Simulation summary

When Sc3AlSi2 [Immm] is calculated with HSE, the lowest q = 0 optical phonon frequency ν_opt (minus sign if imaginary) is 157.3 1/cm.
We ran PET-MAD-S 1.6+D3(BJ) (machine-learned potential) on TiSnPtS6 [R3] (at 8 GPa) and found that its lowest q = 0 optical phonon frequency ν_opt (minus sign if imaginary) is 75.66 1/cm.
When Cs2Al2As2S [C2/m] (on the lattice of Cs2Al2P2S) is calculated with GGA-PBEsol, the lowest q = 0 optical phonon frequency ν_opt (minus sign if imaginary) is 49.46 1/cm, the average high-frequency dielectric constant is 6.547 and the directionally averaged long-wavelength refractive index is 2.559.
We ran PET-OMAD-S (machine-learned potential) on tetragonal AgIn2Au [I4mm, no. 107] and found that its lowest q = 0 optical phonon frequency ν_opt (minus sign if imaginary) is 46.25 1/cm.
When rhombohedral PbGeSeTe [R3m, no. 160] is calculated with r²SCAN, the lowest q = 0 optical phonon frequency ν_opt (minus sign if imaginary) is 48.22 1/cm and the κph(300 K) perpendicular to the c axis is 1.192 W/(m K).
We ran PET-MAD-S 1.6 (machine-learned potential) on monoclinic Y3LuCo4 [Cm, no. 8] and found that its lowest q = 0 optical phonon frequency ν_opt (minus sign if imaginary) is 86.26 1/cm.
When cubic NiF3 (nickel(III) fluoride) [Pm-3m, no. 221] is calculated with r²SCAN, the lowest q = 0 optical phonon frequency ν_opt (minus sign if imaginary) is 136.5 1/cm.
When Heusler HfCo2Sn [Fm-3m, no. 225] is calculated with HSE, the lowest q = 0 optical phonon frequency ν_opt (minus sign if imaginary) is 163.2 1/cm.
When monoclinic ordered Sn0.25Si0.25Ge0.5 [C2/m, no. 12] is calculated with GGA-PBEsol, the lowest q = 0 optical phonon frequency ν_opt (minus sign if imaginary) is 45.56 1/cm.
We ran GGA-PBEsol on alpha-tungstic oxide [P4/nmm, no. 129] (+1.5% shear strain between [001] and [110]) and found that its lowest q = 0 optical phonon frequency ν_opt (minus sign if imaginary) is -169.2 1/cm.
We ran PET-MAD-S 1.6+D3(BJ) (machine-learned potential) on Rb2AgAuS2 [P-6m2] and found that its lowest q = 0 optical phonon frequency ν_opt (minus sign if imaginary) is 40.98 1/cm.
We ran GGA-PBEsol on Ti2Pd2GeSi [R3m] (-1.2% biaxial strain in the (0001) plane) and found that its lowest q = 0 optical phonon frequency ν_opt (minus sign if imaginary) is 67.74 1/cm.
We ran r²SCAN+D3(BJ) on 1T-vanadium(IV) sulfide [P-3m1, no. 164] (+1.12% shear strain between [11-20] and [0001]) and found that its lowest q = 0 optical phonon frequency ν_opt (minus sign if imaginary) is 137.4 1/cm.
When orthorhombic ordered Sn0.5Ge0.4Si0.1 [Imm2, no. 44] (+0.75% shear strain between [001] and [100]) is calculated with GGA-PBEsol, the lowest q = 0 optical phonon frequency ν_opt (minus sign if imaginary) is 34.01 1/cm.
When tetragonal CaMgS2 [P4/mmm, no. 123] is calculated with PET-MAD-S 1.6 (machine-learned potential), the lowest q = 0 optical phonon frequency ν_opt (minus sign if imaginary) is 115.0 1/cm.
When orthorhombic ordered In0.5Al0.5P0.5Sb0.5 [Pmm2, no. 25] (on the lattice of InAlAsSb) is calculated with HSE, the lowest q = 0 optical phonon frequency ν_opt (minus sign if imaginary) is 42.18 1/cm.